First-principles data

AlCu$_{3}$ [Pmmn], missing Cu atom, 4-fold Wyckoff position with m.. symmetry, in the setting with a < b by r²SCAN + dilute-defect thermodynamics with r²SCAN vibrations (remark: this method missed its lab check on diffusion in compounds) => log10 of the equilibrium concentration per lattice site at 400 °C (stoichiometric crystal) -7.9, log10 of the equilibrium concentration per lattice site at 400 °C (0.2 at.% excess Al) -7.8, log10 of the equilibrium concentration per lattice site at 400 °C (0.2 at.% excess Cu) -8.0
Cu2Al3 [P-3m1], Al vacancy, site of multiplicity 2 and symmetry 3m. by RPBE + dilute-defect thermodynamics with r²SCAN vibrations (remark: the same calculation in r2SCAN missed its lab check on diffusion in compounds) => log10 of the equilibrium concentration per lattice site at 400 °C (stoichiometric crystal) -5.2, log10 of the equilibrium concentration per lattice site at 400 °C (0.2 at.% excess Al) -5.2, log10 of the equilibrium concentration per lattice site at 400 °C (0.2 at.% excess Cu) -5.2
ReAl$_{6}$ [Cmcm], Re on the Al site, site of multiplicity 8 and site symmetry m.. by RPBE + dilute-defect thermodynamics with r²SCAN vibrations (remark: not checked against measurements) => log10 of the equilibrium concentration per lattice site at 400 °C (stoichiometric crystal) -12.2, log10 of the equilibrium concentration per lattice site at 400 °C (0.2 at.% excess Al) -19.2, log10 of the equilibrium concentration per lattice site at 400 °C (0.2 at.% excess Re) -2.7
RhAl (rhodium aluminide) [Pm$\bar{3}$m], Rh on the Al site by PBEsol + dilute-defect thermodynamics with r²SCAN vibrations (remark: not checked against measurements) => log10 of the equilibrium concentration per lattice site at 400 °C (stoichiometric crystal) -15.3, log10 of the equilibrium concentration per lattice site at 400 °C (0.2 at.% excess Al) -27.3, log10 of the equilibrium concentration per lattice site at 400 °C (0.2 at.% excess Rh) -3.4
CaSi$_{2}$ (calcium disilicide) [R$\bar{3}$m], Ca self-interstitial, lowest-energy non-dumbbell interstitial found, in an open site by r²SCAN + dilute-defect thermodynamics with r²SCAN vibrations (remark: not checked against measurements) => log10 of the equilibrium concentration per lattice site at 400 °C (stoichiometric crystal) -28.8, log10 of the equilibrium concentration per lattice site at 400 °C (0.2 at.% excess Ca) -19.9, log10 of the equilibrium concentration per lattice site at 400 °C (0.2 at.% excess Si) -33.2
PtAl$_{2}$ (platinum dialuminide) [Fm$\bar{3}$m], missing Al atom by PBEsol + dilute-defect thermodynamics with r²SCAN vibrations (remark: the same calculation in r2SCAN missed its lab check on diffusion in compounds) => log10 of the equilibrium concentration per lattice site at 400 °C (stoichiometric crystal) -16.0, log10 of the equilibrium concentration per lattice site at 400 °C (0.2 at.% excess Al) -17.1, log10 of the equilibrium concentration per lattice site at 400 °C (0.2 at.% excess Pt) -15.4
AlPd [P2$_{1}$3], missing Al atom by r²SCAN + dilute-defect thermodynamics with r²SCAN vibrations (remark: this method missed its lab check on diffusion in compounds) => log10 of the equilibrium concentration per lattice site at 400 °C (stoichiometric crystal) -12.8, log10 of the equilibrium concentration per lattice site at 400 °C (0.2 at.% excess Al) -16.9, log10 of the equilibrium concentration per lattice site at 400 °C (0.2 at.% excess Pd) -8.7
Zr$_{2}$Si (dizirconium silicide) [I4/mcm], missing Zr atom by r²SCAN + dilute-defect thermodynamics with r²SCAN vibrations (remark: this method missed its lab check on diffusion in compounds; uses lower magnetic states in which it wasn't relaxed) => log10 of the equilibrium concentration per lattice site at 400 °C (stoichiometric crystal) -27.1, log10 of the equilibrium concentration per lattice site at 400 °C (0.2 at.% excess Si) -22.0, log10 of the equilibrium concentration per lattice site at 400 °C (0.2 at.% excess Zr) -34.1
RuAl (ruthenium monoaluminide) [Pm$\bar{3}$m], Al_Ru–Ru_i defect pair, most stable of the geometries considered by r²SCAN + dilute-defect thermodynamics with r²SCAN vibrations (remark: not checked against measurements; uses lower magnetic states in which it wasn't relaxed) => log10 of the equilibrium concentration per lattice site at 400 °C (stoichiometric crystal) -35.9, log10 of the equilibrium concentration per lattice site at 400 °C (0.2 at.% excess Al) -33.9, log10 of the equilibrium concentration per lattice site at 400 °C (0.2 at.% excess Ru) -37.9
CoSi2 [Fm-3m], Si vacancy by PBEsol + dilute-defect thermodynamics with r²SCAN vibrations (remark: the same calculation in r2SCAN missed its lab check on diffusion in compounds; the vibrations may not be converged with the k-points) => log10 of the equilibrium concentration per lattice site at 400 °C (stoichiometric crystal) -18.5, log10 of the equilibrium concentration per lattice site at 400 °C (0.2 at.% excess Co) -16.7, log10 of the equilibrium concentration per lattice site at 400 °C (0.2 at.% excess Si) -19.7
NiSi$_{2}$ (nickel disilicide) [Fm$\bar{3}$m], missing Ni atom by PBEsol + dilute-defect thermodynamics with r²SCAN vibrations (remark: the same calculation in r2SCAN missed its lab check on diffusion in compounds; which defect holds an off-stoichiometry is unsure) => log10 of the equilibrium concentration per lattice site at 400 °C (stoichiometric crystal) -5.6, log10 of the equilibrium concentration per lattice site at 400 °C (0.2 at.% excess Ni) -7.7, log10 of the equilibrium concentration per lattice site at 400 °C (0.2 at.% excess Si) -2.6
HfSi2 [Cmcm], Hf on Si's site, site of multiplicity 4 and symmetry m2m, lowest such form found by PBEsol + dilute-defect thermodynamics with r²SCAN vibrations (remark: not checked against measurements) => log10 of the equilibrium concentration per lattice site at 400 °C (stoichiometric crystal) -22.9, log10 of the equilibrium concentration per lattice site at 400 °C (0.2 at.% excess Hf) -9.6, log10 of the equilibrium concentration per lattice site at 400 °C (0.2 at.% excess Si) -29.6